First-principles data

Heusler Ni2ZrAl, (110) single crystal, in-plane transport perpendicular to [1-10], fully diffuse surface scattering (p = 0) by RPBE + a Boltzmann size-effect model (remark: not checked against measurements; its bulk resistivity comes from a calculation that missed its lab check; the lattice has imaginary phonons at 295 K in one or more functionals) → resistivity at 295 K for a film thickness of 5 nm 64.5 μΩ·cm, resistivity at 295 K for a film thickness of 10 nm 61.9 μΩ·cm, resistivity at 295 K for a film thickness of 20 nm 60.5 μΩ·cm